Simulation summary

According to HSE06+D3(BJ), a 2D sheet of Hf2TaSe3Te3 (Cm) (2-layer slab) has a vacuum work function of 4.75 eV. At the DFT-PBEsol level, Se substituting for Te (5-fold site) in a sheet of InSbTe2 (1 in 16) shows a vacuum work function of 4.01 eV.